With DFT-r2SCAN, we obtain for a La interstitial (Laᵢ) in Si (at the energy minimum of the migration path) (remark: this method missed its lab check) a principal value of the isotropic elastic dipole tensor, P, for q = +3 and EF = E_VBM (positive = expansive) of 23.6 eV. With transition-state theory on optB88-vdW//r2SCAN+rVV10, we obtain for the reaction MoO2Cl2 → MoOCl2* + O* at a full inhibitor layer of pyridine (bound by pyridine → C5H4N* + ½ H2; 4.7 per nm²) on clean W(110) (supercell area 1.48 nm², p_gas = 10 Pa) (remark: not checked against measurements; from a constrained structure, not a true saddle; the inhibitors move aside, over an unknown barrier; the rate leaves out the wait in a deeper state, so may be far too fast; the top may be a constrained point on the way into the layer; with estimated vibrations) a log10(k_−1/s⁻¹) for the reverse step at 400 °C of 7.4. Calculations on a Ga atom (neighbours O at 1.81, 1.85, 1.85 and 1.86 Å; nearest metal Zn at 2.69 Å; 2.07 Å from the defect) at an O vacancy (charge +2; the missing O was bonded to 3 Ga and 1 Zn; nearest metals Ga at 2.1 Å, Zn at 2.3 Å, Ga at 2.4 Å, Ga at 2.4 Å and Ga at 3.1 Å) in amorphous InGaZnO4 of low density (5.53 g/cm³) with LAK ΔSCF on r2SCAN geometries (remark: not checked against measurements; a learned potential made the glass; without the cell's charged background, about 0.2 eV higher per unit of positive charge) yield a XPS chemical shift ΔEb of the Ga 2p level relative to its mean in the defect-free film of 0.57 eV. Calculations on the reaction 3 MoO2F2(g) + 4 CH3CH2OH(g) → Mo(s) + 2 MoOF3(g) + 8 CO(g) + 12 H2(g) with RPBE//rev-vdW-DF2 (remark: this method missed its lab check, putting depositions too far uphill) yield a ΔE_rxn (electronic) of 15.68 eV, a reaction free energy at 200 °C with each gas at 1 bar of 3.18 eV, a reaction free energy at 300 °C with each gas at 1 bar of 1.16 eV and a reaction free energy at 400 °C with each gas at 1 bar of -0.89 eV. With a collision-limit estimate on ωB97M(2)//PBE0-D3(BJ) with Lindemann falloff, we obtain for the gas-phase reaction CH3N(CH3)CHO → CH3N(CH3)CO + H (remark: not checked against measurements) an upper bound on the rate constant as log10(k/s⁻¹), 300 °C, 100 Pa N₂ of -18.9. Calculations on LuAuIn (P6̄2m) (after r2SCAN structural relaxation) with r2SCAN+SOC + Boltzmann transport with a constant mean free path (remark: the same calculation in r2SCAN missed its lab check; so anisotropic that a polycrystal's value can lie far from the mean) yield a 295 K ordinary Hall coeff. (low field, B along a, − for electrons, + for holes) of 2.67 ×10⁻¹⁰ m³/C, a low-field ordinary Hall coeff. (295 K, B ∥ c, n-type negative) of 58.1 ×10⁻¹⁰ m³/C and an orientationally averaged weak-field ordinary Hall coefficient at 295 K of 21.1 ×10⁻¹⁰ m³/C. With DFT-HSE06, we obtain for Al on N's site in wurtzite AlN (P63mc) (in its lowest form at each charge) (remark: not checked against measurements) a transition level ε(+1/0) measured from the VBM of 3.55 eV, a pressure coefficient of the (+1/0) transition level relative to the valence band maximum of 13 meV/GPa and a shift per unit pressure of the (+1/0) trap depth measured from the conduction band edge, EC − ET of 31 meV/GPa. With r2SCAN+rVV10, we obtain for SiF₄ adsorbed on a free-standing hexagonal BN monolayer (0.74 intact molecules per nm²) (remark: not checked against measurements) an adsorption energy (negative if bound) of -0.26 eV. Calculations on a surface O atom (bonded to 5 Mg, and to C of the adsorbate; 0.3 Å above the adsorbate-free surface's top heavy atom) beside intact adsorbed HCOOH on bare, unpassivated (100) MgO (adsorbate coverage of 0.71 per nm²) with HSE06 ΔSCF on r2SCAN+rVV10 geometries (remark: at best metastable, as a reacted form is lower) yield an O 1s binding energy (referenced to the vacuum level of the adsorbate-free surface, calibrated to one measured line) of 535.61 eV and a ΔBE(O 1s) vs. the substrate peak of 1.91 eV. With optB88-vdW//r2SCAN+rVV10, we obtain for an inhibitor layer of (diethylamino)trimethylsilane (bound by SiMe3(NEt2) → SiC7H18N* + ½ H2) on clean Cu(111) (1.48 nm² supercell) (remark: r2SCAN+rVV10 missed its lab check on layers' densities and losses; this layer may not form) a reaction energy per newly adsorbed molecule as the surface density rises from 0 to 0.7 molecules/nm² of -0.23 eV. With r2SCAN+rVV10, we obtain for methoxo(methyl)bis(methylcyclopentadienyl)hafnium adsorbed on a full inhibitor layer of butanal (bound by butanal → C4H7O* + ½ H2; 3.8 per nm²) on clean Ru(0001) (1.57 nm² supercell) a closest approach of the molecule's H to any inhibitor O atom of 2.27 Å, a Δz of the precursor's Hf from the undisturbed layer's top heavy atom, positive above it of 2.3 Å and a q_Bader of the adsorbed molecule of 0.00 e. With r2SCAN+rVV10, we obtain for a fully strained (unrelaxed in-plane) epitaxial Au layer on Ag(111) (remark: this method missed its lab check on wetting) an energy cost per film atom of growing monolayer 1 from strain-free bulk metal (negative when wetting is favoured) of -0.15 eV, an energy change per atom on transferring metal from its unstrained bulk to monolayer 2 of 0.05 eV, an energy change per atom on transferring metal from its unstrained bulk to monolayer 3 of 0.05 eV, an excess surface energy of the monolayer-covered substrate over the bare substrate, bulk-metal reference of -0.35 J m⁻², an energy released per atom on forming the first monolayer from free gas-phase atoms (positive if exothermic) of 3.97 eV and an energy per film atom to move the first monolayer from on top of the substrate to just below its top layer of 0.05 eV. With ωB97X-D3(BJ), we obtain for gaseous AlMe2(nPr)⁻ (doublet, anion of: dimethyl(propyl)aluminium) (remark: the ion is at best metastable) an E_ZPE of 4.425 eV. With scalar-relativistic PBE0, we obtain for an isolated neutral Mg–Au atom pair (zero of energy at infinitely separated atoms, lowest electronic state obtained) (remark: not checked against measurements) an interatomic potential at 1.2 Å of 48.52 eV, an interatomic potential at 1.3 Å of 31.13 eV, an interatomic potential at 1.4 Å of 19.89 eV, an interatomic potential at 1.5 Å of 12.52 eV, an interatomic potential at 1.6 Å of 7.620 eV and an interatomic potential at 1.8 Å of 2.113 eV. With ωB97M-V//ωB97X-D3(BJ), we obtain for ScCl₃⁻(g) → ScCl₂(g) + Cl⁻(g) (remark: not checked against measurements; unsure, as CCSD(T) disagrees) a dissociation energy at 0 K of 3.43 eV. With ωB97X-D3(BJ), we obtain for gaseous Mn(OH)2⁻ (quintet, anion of: dihydroxomanganese) an E_ZPE of 0.642 eV, a harmonic frequency of the softest vibrational mode of 110 1/cm and a harmonic wavenumber of the highest-frequency mode of 3870 1/cm. With harmonic transition-state theory on r2SCAN+rVV10//rev-vdW-DF2, we obtain for the reaction SiH2SiH2* → 2 SiH2* on Si-terminated Mo3Si(110) (remark: the same calculation in rev-vdW-DF2 missed its lab check on barriers; a lower path, on which other bonds change too, may exist) a log10 of the forward rate constant in s⁻¹ at 200 °C of 3.2, a log10 of the forward rate constant in s⁻¹ at 300 °C of 4.8, a log10 of the forward rate constant in s⁻¹ at 400 °C of 5.9 and a log10 of the reverse reaction rate per site in s⁻¹ at unit coverages and 300 °C of 4.6. Calculations on BaSn₅ (P6/mmm) (after r2SCAN structural relaxation) with LAK + Boltzmann transport with a constant mean free path (remark: not checked against measurements) yield a three-axis-averaged transverse orbital Δρ/ρ(0) at Bℓ = 100 T nm (ℓ the mean free path) of 4.7 %, a three-axis-averaged transverse orbital Δρ/ρ(0) at Bℓ = 1000 T nm (ℓ the mean free path) of 88 %, an orbital LMR at B × MFP = 100 T nm (mean of three axes) of 2.2 % and an orbital LMR at B × MFP = 1000 T nm (mean of three axes) of 23 %. With a mean-field microkinetic model on RPBE//rev-vdW-DF2 (worse than guessing on published processes), we obtain for thermal ALD of RuAl on Al-terminated RuAl(100) from Ru(tmm)(CO)3, then Al(N(CH3)2)3, then H2 (doses: 10 Pa for 2 s then 100 Pa for 10 s then 100 Pa for 10 s, with 5 s purges, tmm: trimethylenemethane) (remark: this model missed its lab check; growth from the precursor alone may be false; the model has no sink for the precursor's carbon, so any that stays limits growth; no growth of RuAl, with solid C favoured; that may be false, as this functional puts deposition too far uphill) a net growth per cycle of aluminum at a deposition temperature of 100 °C of 0.00 atoms/nm² and a net growth per cycle of ruthenium at a deposition temperature of 100 °C of 0.00 atoms/nm². Calculations on gaseous Si(NEtMe)(OMe)2 (name: (ethylmethylamido)dimethoxosilicon) with binary-encounter-Bethe (BEB) theory on Hartree-Fock orbitals with an ωB97M-V threshold (remark: not checked against measurements) yield a total ionisation cross section σ_ion for 50 eV electrons of 19.5 Å², a total ionisation cross section σ_ion for 70 eV electrons of 21.1 Å², a total ionisation cross section σ_ion for 100 eV electrons of 20.9 Å², a total ionisation cross section σ_ion for 200 eV electrons of 16.9 Å², a total ionisation cross section σ_ion for 500 eV electrons of 10.1 Å² and a total ionisation cross section σ_ion for 1000 eV electrons of 6.14 Å². With scalar-relativistic PBE0, we obtain for an isolated pair of neutral He and Ti atoms (lowest electronic state found, classical scattering by the repulsive part of the potential, by centre-of-mass energy) (remark: not checked against measurements) a momentum-transfer cross section at 100 eV of 1.24 Å², a momentum-transfer cross section at 300 eV of 0.575 Å², a momentum-transfer cross section at 1000 eV of 0.215 Å² and a momentum-transfer cross section at 3000 eV of 0.0674 Å². With RPBE ΔSCF on r2SCAN+rVV10 geometries, we obtain for an N atom (bonded to 2 C and 2 Al; one of 2 alike) of gaseous tris(dimethylamido)aluminium dimer ([Al(NMe2)3]2) (free molecule) (remark: its lab check passed, but lacked some of these elements) a N 1s XPS binding energy on the vacuum scale with single-line experimental calibration of 404.18 eV and a N 1s CLS relative to N coordinated to 3 H in an isolated NH₃ molecule of -1.34 eV. Calculations on MeCHO adsorbed on amorphous Si2N2O with 1.7 NH2, 3.4 OH and 3.4 NH per nm² (0.85 intact molecules per nm²) with r2SCAN+rVV10 (remark: one small patch, and a learned potential made the glass; the surface is metastable, as it has a lower form; at best metastable, as a reacted form is lower in r2SCAN+rVV10) yield a minimum O-Si distance between adsorbate O and surface Si of 1.70 Å, a minimum C-N distance between adsorbate C and surface N of 1.47 Å, a shortest donor-H-to-acceptor distance in O-H···O hydrogen bonds from the surface of 1.96 Å, a largest adsorption-induced change in C-O bond length of 0.218 Å, a largest adsorption-induced change in C-H bond length of -0.019 Å and a largest C-C bond length change upon adsorption of 0.013 Å. Calculations on CH₃CNHCH(ads) on Rh(111) with r2SCAN+rVV10//rev-vdW-DF2 (remark: the same calculation in rev-vdW-DF2 missed its lab check; the slab's lower magnetic state isn't used) yield a formation energy (gas-phase references: CH₄, NH₃, H₂) of 2.73 eV. Calculations on substitutional In on the Sn site in freestanding SnO monolayer with r2SCAN+rVV10 yield a ground-state charge for electron chemical potential at midgap of -1 e. Calculations on the etch step (*O)3Si(CH3) + HCl(g) → (*O)3SiCl + CH4(g) (HCl replacing CH3) on amorphous SiO₂ with 4.1 × 10¹⁴ Si-CH₃ groups/cm² (reaction site: Si, initial bonds to O: 1.62, 1.64 and 1.67 Å, to C: 1.85 Å, bond broken: 1.85 Å, cell area: 1.45 nm²) with HSE06-D3(BJ)//r2SCAN+rVV10 with a ωB97M-V cluster correction (remark: not checked against measurements; one patch of a glass that a learned potential made; one site of one small amorphous model) yield a ΔE_ads prior to reaction (< 0 when bound) of -0.31 eV. With HSE06 on r2SCAN geometries, we obtain for a Zn atom (bonded to 5 O; 3.63 Å from the defect) at an O vacancy (charge +2; the missing O was bonded to 1 In, 1 Ga and 2 Zn; nearest metals Zn at 2.1 Å, Zn at 2.1 Å, In at 2.4 Å, Ga at 2.6 Å and In at 3.0 Å) in a-In–Ga–Zn–O with cation ratio In:Ga:Zn = 2:1:3 (remark: such values missed their lab check; a learned potential made the glass) a ⁶⁷Zn quadrupole coupling constant (C_Q) of 14.2 MHz. Calculations on the reaction Si-O + NH3 → Si-NH2 + H-O of one molecule with one Si-O bond in amorphous silicon oxycarbide with 9% C and no H (modelled as Si42C10O64) (at one 1.61 Å bond picked as typical, with the attacked Si bonded to 4 O, and the leaving O to 2 Si at an angle of 122° to the bond, at the transition state) with r2SCAN+rVV10 (remark: the glass is a bond-switching model) yield a ν_imag (rest of the glass frozen) of 314 1/cm, an interatomic distance from the attacked Si center to the leaving-group O of 1.84 Å, an interatomic distance from the attacked Si center to the N of the reacting molecule of 1.76 Å, an internuclear distance r from the transferred H to the N of the attacking molecule of 1.62 Å and a distance of the transferred hydrogen atom from the leaving oxygen atom of 1.04 Å. Calculations on a pseudomorphic Ni overlayer on Co(0001) at 1 ML coverage with RPBE (remark: the added element's arrangement is assumed) yield a work function of 4.66 eV. Calculations on a Mo atom (in ClMoO2; bonded to 2 O and Cl, and to 2 O of the surface) of the adsorbed product of the step O-H* + MoO2Cl2 → O-MoO2Cl* + HCl on Ge(100)-(2×1) with every dimer capped by one OH and one H, the OH groups aligned on one side of the row (adsorbate coverage of 0.78 per nm²) with r2SCAN ΔSCF on r2SCAN+rVV10 geometries (remark: its lab check passed, but had no case like this; its calibration, in a metal, may not carry over; the product may have lower forms; less sure, as electrons probably drifted into a level that the hole pulls down; functionals disagree widely; less sure for a transition metal in a compound) yield a Mo 3d5/2 binding energy (referenced to the vacuum level of the adsorbate-free surface, calibrated to one measured line) of 236.58 eV. With DFT-r2SCAN, we obtain for a vacancy–O defect pair (VGa–OP) in GaP (lowest-energy configuration for each charge state) (remark: not checked against measurements) a relaxation volume of the defect with charge -1, electron chemical potential at the VBM of -23.2 Å³, a charge-state -1 relaxation volume, Fermi level pinned to the conduction band edge of -20.1 Å³, a minimum dE_f/dε over defect orientations for biaxial tensile strain in the (001) plane, q = -1, EF at the VBM of 113 meV/%, a maximum dE_f/dε over defect orientations for biaxial tensile strain in the (001) plane, q = -1, EF at the VBM of 163 meV/%, a rate of change of the formation energy with uniaxial-stress tensile strain along [110], q = -1, Fermi energy at the valence band edge, lowest value over orientations of 30 meV/% and a max. dE_f/dε over orientations (uniaxial stress ∥ [110], tensile ε > 0, q = -1, EF = E_VBM) of 130 meV/%. With RPBE//rev-vdW-DF2, we obtain for NO overlayer on NiAl(110) with both Al and Ni exposed (surface cell area 0.94 nm²) (remark: not checked against measurements) a mean energy of adsorption per adsorbed species at 17.0 nm⁻² (more negative = stronger binding, zero = unbound) of -0.31 eV.